DFT-r2SCAN run on RhAl in #221, free-standing (100) slab, 3.13 nm thick,, 21-atomic-layer slab, Al termination on both surfaces, 300 K, current ∥ [010], atomic-sphere projection (remark: magnetic here, unlike the bulk, perhaps spuriously) finished: percentage of ballistic conductance due to states more than 75% localized within 5 Å of the surface = 7 %
PBEsol ΔSCF on r2SCAN+rVV10 geometries run on α-quartz SiO2(0001) with 9.7 F per nm², surface Si atom (bonded to 2 F and 2 O; 1.3 Å below the surface's top heavy atom; one of 7 alike) (remark: its lab check passed, but had no case like this) finished: E_B(Si 2p3/2) (E_vac = 0, calibrated to one experimental line) = 110.04 eV, Si 2p3/2 relative binding energy (substrate line set to zero) = 0.65 eV
PBEsol + Boltzmann transport with a constant mean free path run on C49 TiSi2, relaxed using the r2SCAN functional, a the shortest axis and b the longest (remark: not checked against measurements) finished: orbital MR (B ⊥ I, Bλ = 100 T nm, three-axis average) = 2.5 %, orbital MR (B ⊥ I, Bλ = 1000 T nm, three-axis average) = 58 %, orbital magnetoresistance with field parallel to current (average of three axes, B times mean free path = 100 T nm) = 1.6 %, orbital magnetoresistance with field parallel to current (average of three axes, B times mean free path = 1000 T nm) = 30 %
HSE06 on r2SCAN geometries run on low-density amorphous structure of InGaZnO4 at 5.24 grams per cubic centimetre, Ga atom (neighbours O at 1.83, 1.86 and 1.96 Å; H at 1.55 Å; nearest metal Ga at 3.06 Å; 1.55 Å from the defect) at an O vacancy holding one H (charge -1; as H on metal; the missing O was bonded to 2 Ga and 1 Zn; nearest metals Ga at 2.0 Å, Ga at 2.2 Å, In at 2.6 Å, Zn at 2.6 Å and Ga at 3.3 Å) (remark: such values missed their lab check; a learned potential made the glass; it may ionize in a larger cell; metals trap two of the electrons, and in HSE06 such forms are almost never as stable as charge +1) finished: ⁷¹Ga QCC (C_Q) = -26.2 MHz, electric-field-gradient (EFG) asymmetry η = 0.76
DFT-PBEsol run on Al3Zr in #221, randomly distributed Zr_Al substitutional defects, Al-site fraction 8%, overall site fraction 5.8/100 finished: root mean square deviation (RMSD) of atomic positions from the lattice sites = 0.06 Å, largest principal strain against the perfect crystal at equal volume (in any cell, uncertain by up to 2 points) = 0.2 %
r2SCAN-D4/SMD//B3LYP-D4 run on neutral hydrolysis of the B–O bond of the borosilicate glass model cluster BF2–OSi(OH)3 in water, +3 explicit H2O, pure H2O, associative (remark: this method missed its lab check) finished: ΔG‡ at 25 °C (maximum rise in G from the reactants or any prior minimum) = 45.6 kJ/mol, log10 k (Eyring, per bond, k in s⁻¹, 25 °C, pure water) = 4.8
HSE06 ΔSCF on r2SCAN geometries run on amorphous indium-zinc oxide (1:1 In:Zn), metal with a share of the trapped electrons at an O vacancy holding one H (charge -1; with two electrons trapped on metals) (remark: not checked against measurements; a learned potential made the glass; without the cell's charged background, about 0.2 eV higher per unit of positive charge; most sites may ionize in a larger cell; some sites aren't minima in HSE06; most sites are probably less stable than at charge +1) finished: avg. ΔBE(In 3d) (8 In sites, vs. mean In BE of the defect-free film) = -0.37 eV, In 3d binding energy minus its mean value in the defect-free film (minimum over 8 In sites) = -0.70 eV, In 3d chemical shift with respect to the average In 3d binding energy in the defect-free film, highest of 8 sites where that atom is indium = -0.03 eV
r2SCAN+rVV10 run on bare bixbyite-type In2O3(111), 1.78 nm² surface cell finished: valence band maximum of the slab relative to vacuum = -6.51 eV, E_LUMO − E_vac of the slab = -5.09 eV
DFT-PBEsol run on La2Ni2Zn in Immm, r2SCAN structure, axes a < b < c finished: product of bulk resistivity and electron mean free path for current along a, with constant mean free path = 12.7 ×10⁻¹⁶ Ω m², (ρ₀λ)_b, constant mean free path = 13.7 ×10⁻¹⁶ Ω m², product of bulk resistivity and electron mean free path for current along c, with constant mean free path = 21.8 ×10⁻¹⁶ Ω m², ρ×λ figure of merit (constant mean free path, from the isotropic average of the conductivity tensor) = 15.2 ×10⁻¹⁶ Ω m²
TASK run on Si(001)/SiO2/ZrO2 stack on the silicon substrate, interface 4, the lower (001) face of Si against SiO2 (remark: one small model of the interface; the same calculation in HSE06 missed its lab check) finished: valence band offset, E_VBM(Si) − E_VBM(a-SiO2) = 3.56 eV, CBO, CBM of a-SiO2 minus CBM of Si = 3.93 eV
HSE06-D3//r2SCAN+rVV10 run on SO2 on the 2×1 reconstructed Si(100) surface terminated by one H per dimer atom, coverage 0.85 per nm², reacted: 1 of its O on 1 Si, its S on 1 Si, inserted into a surface bond, and in the surface 1 Si-Si bond opened (remark: not checked against measurements; other products may be lower) finished: adsorption energy of the reacted state relative to the gas-phase molecule (negative if exothermic) = -0.93 eV
DFT-r2SCAN run on bismuth at the Σ5 (310)[001] symmetric tilt grain boundary in fcc copper, solute coverage of one atom per 0.81 nm² (remark: only its sign was checked against measurements) finished: free-surface minus interface segregation energy per solute atom (Rice-Wang, negative = embrittling), with the solute at its as-cleaved surface site = -1.28 eV, change in work of separation per unit area (solute left in its as-cleaved position) = -0.25 J/m2
harmonic transition-state theory on rev-vdW-DF2 run on the reaction Al(CH3)BrCl* → AlBrCl* + CH3* on Al-terminated Al3Ta(110) (remark: this method missed its lab check on barriers; the saddle has no imaginary mode on a rigid slab) finished: 200 °C forward rate constant, log10(k/s⁻¹) = 4.2, 300 °C forward rate constant, log10(k/s⁻¹) = 5.6, 400 °C forward rate constant, log10(k/s⁻¹) = 6.6, log10 of the reverse rate constant in s⁻¹ at 300 °C, per site at unit coverages = 10.2, base-10 logarithm of the reactive sticking coefficient at 300 °C = 0.0
r2SCAN+rVV10 run on hydroxylated β-Ga2O3(010) (starting terminal/bridging OH = 5.8/5.8 nm⁻²) with Br substituting for OH at a coverage of 5.8 Br nm⁻², 1.37 nm² surface cell (remark: from a provisional projection) finished: mean Br-Ga ICOHP for added Br bonded to 1 Ga = -5.64 eV, mean Br-Ga bond order (ICOBI) for added Br bonded to 1 Ga = 0.78
optB88-vdW//rev-vdW-DF2 run on Al(CH3)ClF adsorbate on the Al/Ir-terminated IrAl(110) facet (remark: the same calculation in rev-vdW-DF2 missed its lab check) finished: adsorption energy (negative values indicate binding) = -2.09 eV, ΔE_f (vs. Al(s), CH4(g), HCl(g), HF(g), H2(g)) = -4.15 eV
DFT-HSE06 run on missing O atom near the SiO2-on-Si3N4 interface, site in the amorphous SiO2 film, 0.2 Å off interface 2, CN = 2 (Si), electron chemical potential at the a-Si3N4 VBM, with respect to O2 molecules (remark: one site in one model; the defect moves or rebonds away from this site; not checked against measurements) finished: defect formation energy in charge state +2 = 3.95 eV, defect formation energy in charge state +1 = 4.52 eV
DFT-r2SCAN run on anatase TiO2, magnesium incorporated on the titanium sublattice (remark: this charge state isn't settled) finished: shortest Mg–O separation, defect charge +2 = 1.91 Å, off-centre displacement of the Mg atom at charge +2 = 0.16 Å, shortest Mg–O separation, defect charge +1 = 1.88 Å, off-centre displacement of the Mg atom at charge +1 = 0.46 Å
r2SCAN+rVV10//rev-vdW-DF2 run on the reaction WO2Cl2* + Si* → WO2Cl* + SiCl* on Si-terminated tetragonal WSi2(112) (remark: the same calculation in rev-vdW-DF2 missed its lab check; the surface itself rearranges) finished: barrier height from the separately adsorbed reactants = 0.77 eV
LAK run on AgBi6S9 in #12, after r2SCAN structural relaxation, unit cell with b < a < c (remark: without dispersion, so weakly bound layers or chains may lie too far apart) finished: average Fermi velocity = 7.02 ×10⁵ m/s
r2SCAN+rVV10 run on antipolar orthorhombic (Pbca) Hf0.5Zr0.5O2 with Al on 6.25% of the cation sites and compensating vacancies on 1.56% of the O sites, clamped to the polar phase's (111) plane at -1% biaxial strain, in its own lowest orientation, one quasi-random Hf15Zr15Al2O63 cell finished: mean q_B(Al) = 2.59 e, mean q_B(Hf) = 2.73 e, mean q_B(Zr) = 2.68 e, mean q_B(O) = -1.37 e
r2SCAN+rVV10 run on clean Si(001)-2×1, calculated in a cell of four dimers, neutral C atom on Si's site, 1.18 nm² supercell (remark: this method missed its lab check) finished: segregation energy from the ninth atomic layer to the sixth atomic layer (negative if favourable) = -0.05 eV
r2SCAN+rVV10 run on freestanding (011)-oriented ZrO2 thin film 8 cation layers thick, cut from the ferroelectric orthorhombic Pca2_1 phase, polar axis c, in-plane lattice relaxed, with areas as cut, with 1 × (OH⁻ added on the positive face and H⁺ added on the negative face) per 38 Å² cell (remark: not checked against measurements) finished: average bond length in cation layer 7 from the positive polar surface = 2.150 Å, average bond length in cation layer 8 from the positive polar surface = 2.090 Å
detailed balance with unit sticking on rev-vdW-DF2 run on AlH(CH3)I adsorbate on Al3Ti(110), Al-terminated (remark: this method missed its lab check on binding energies) finished: desorption rate constant at 200 °C, log10(k/s⁻¹) = -2.4, desorption rate constant at 300 °C, log10(k/s⁻¹) = 1.0, desorption rate constant at 400 °C, log10(k/s⁻¹) = 3.4
B2GP-PLYP-D3(BJ)//ωB97X-D3(BJ) run on gas-phase ion-pair formation e⁻ + MeNH2 → CH3⁺ + NH2⁻ + e⁻, parent molecule: methylamine (remark: not checked against measurements) finished: thermodynamic threshold energy at 0 K = 12.59 eV
transition-state theory on ωB97M-V//r2SCAN+rVV10 run on hydroxylated monoclinic HfO2(001), with 7.6 bridging OH per nm², reaction O-H* + (O)2Hf(NEtMe)2* → (O)3Hf(NEtMe)* + HNEtMe (later ligand exchange; following O-H* + Hf(NEtMe)4 → O-Hf(NEtMe)3* + HNEtMe and then O-H* + O-Hf(NEtMe)3* → (O)2Hf(NEtMe)2* + HNEtMe; the grafted Hf is bonded to three O of the surface), 1.06 nm² cell (remark: r2SCAN+rVV10 missed its lab check on barriers; may be largely strain) finished: common logarithm of the reaction rate constant over the barrier (s⁻¹) at T = 100 °C = 1.3, common logarithm of the reaction rate constant over the barrier (s⁻¹) at T = 200 °C = 3.8, common logarithm of the reaction rate constant over the barrier (s⁻¹) at T = 300 °C = 5.5, common logarithm of the reaction rate constant over the barrier (s⁻¹) at T = 400 °C = 6.7
PBEsol + a Boltzmann size-effect model run on L21 Ni2ScAl, Fuchs–Sondheimer p = 0, no grain-boundary scattering, averaged over orientations (remark: not checked against measurements; its bulk resistivity comes from a calculation that missed its lab check) finished: 295 K resistivity of a 5 nm-thick film = 23.3 μΩ cm, 295 K resistivity of a 10 nm-thick film = 17.8 μΩ cm, 295 K resistivity of a 20 nm-thick film = 15.2 μΩ cm, 295 K resistivity of a 50 nm-thick film = 13.7 μΩ cm
DFT-PBEsol run on Al3Sc(111)/Ti-terminated TiN(111) coincidence interface with an interstitial O atom, solute coverage 1 atom per 0.87 nm², 1:4 coincidence cell, 0° rotation, TiN strained -3.4% and -3.4% (remark: the same calculation in r2SCAN missed its lab check; an idealized interface, with no sites tried inside the TiN; the conductor would break within itself first) finished: Rice-Wang change in cleavage work per impurity atom (negative when embrittling), impurity left on the TiN side of the cleaved interface = -2.03 eV
DFT (LDA) run on wurtzite Al0.75Sc0.25N with 12.5% Gd on the cation sublattice, stress-free, Al30Sc12Gd6N48 SQS supercell, one configuration (remark: the same calculation in HSE06 missed its lab check; 4f levels left out) finished: theoretical bandgap energy (counting any defect levels) = 2.96 eV
r2SCAN-D4//ωB97X-D3(BJ) run on F⁻ + RhF5⁺ ion-pair channel of gas-phase RhF6 under electron impact (remark: not checked against measurements) finished: thermodynamic threshold energy at 0 K = 11.45 eV
DFT-HSE06 run on β-Si3N4, zirconium incorporated on the silicon sublattice, M_tot = 1 μ_B at q = -1, M_tot = 0 μ_B at q = -2 finished: ε(2-/-) − E_v = 5.12 eV, E_c − ε(2-/-) = 0.64 eV
ωB97M-V/C-PCM//B3LYP-D4 with no outer waters and a literature proton hydration energy run on dissociation of aqueous [Al(C4H5O6)(H2O)4]²⁺ into [Al(C4H4O6)(H2O)4]⁺ and H⁺, ligand, in any protonation state: L-tartrate (remark: the same calculation in ωB97M-V/SMD missed its lab check) finished: acidity constant pK_a at 25 °C = -9.8
r2SCAN+rVV10 run on amorphous Al2O3 with 7.2 OH per nm², reaction OH* + Hhfac → hfac* + H2O (Hhfac = hexafluoroacetylacetone (enol)), 1.11 nm² cell (remark: not checked against measurements; one patch of a glass that a learned potential made; the slab has a lower form) finished: reaction energy from the separated reactants to the adsorbed products = -1.49 eV, overall reaction energy, separated reactants to separated products = -0.09 eV, by-product desorption energy = 1.39 eV